Calculated properties

Q: What does optB88-vdW give for C_{N} in trigonal HfTiN2 [#164] (with 12.5% carbon)?
A: The near-Fermi-level density of states (DOS, window half-width ≈ 0.4 eV) is 0.340 states/eV per atom.